{"compound": "Co1 Hf2 N4 Sr1", "space_group": "Cmcm", "method": "HSE06", "computed direct band gap [eV]": 1.41, "computed SOC-corrected band gap [eV]": 1.12}
{"compound": "Br6 Cd2 Ge1", "space_group": "P-31m", "method": "r²SCAN+rVV10", "minimum Cd–Br interatomic distance [angstrom]": 2.78, "minimum Ge–Br interatomic distance [angstrom]": 2.81}
{"compound": "As1 Fe1 U1", "space_group": "C2/m", "method": "r2SCAN", "orbital-resolved DOS at E_F for U 6d (eV⁻¹ per U atom)": 0.042, "orbital-resolved DOS at E_F for U 5f (eV⁻¹ per U atom)": 0.13, "orbital-resolved DOS at E_F for Fe 3d (eV⁻¹ per Fe atom)": 0.024, "orbital-resolved DOS at E_F for As 4s (eV⁻¹ per As atom)": 0.00, "orbital-resolved DOS at E_F for As 4p (eV⁻¹ per As atom)": 0.015}
{"compound": "Br5 I1 Rb2 V1", "space_group": "Imm2", "method": "r²SCAN+U+rVV10 shifted to the HSE06 gap", "a-axis refractive index at 589 nm": 2.88, "real part of the refractive index for E ∥ b at 589 nm": 2.22, "n_c(589 nm)": 2.35}
{"compound": "Ge2 In1 Pt7", "space_group": "I4/mmm", "method": "r2SCAN", "plasma energy ħω_p [eV]": 4.34, "root mean square (RMS) electron velocity on the Fermi surface [×10⁵ m/s]": 5.86, "interconnect figure of merit ρλ [×10⁻¹⁶ Ω m²]": 16.6, "minimum unscreened plasma frequency [eV]": 4.12, "largest principal plasma frequency [eV]": 4.75, "ρ × λ (best axis) [×10⁻¹⁶ Ω m²]": 12.7}
{"compound": "Hf2Ga3Al", "space_group": "Cmmm", "method": "r2SCAN", "unsigned quadrupole coupling constant (QCC) of Al [MHz]": 13.4, "highest NQR transition frequency for Al [MHz]": 3.89}
{"compound": "SrAgSF", "space_group": "P4/nmm", "method": "r2SCAN", "single-crystal elastic constant C11 [GPa]": 122, "single-crystal elastic constant C12 [GPa]": 37.7, "single-crystal elastic constant C13 [GPa]": 46.9, "single-crystal elastic constant C33 [GPa]": 83.2, "single-crystal elastic constant C44 [GPa]": 33.7, "single-crystal elastic constant C66 [GPa]": 29.8}
{"compound": "Br6 Mn1 Pb1 Sr1", "space_group": "P-31c", "method": "HSE06", "maximum magnitude of the atomic-sphere moment μ(Mn) [μ_B]": 4.57}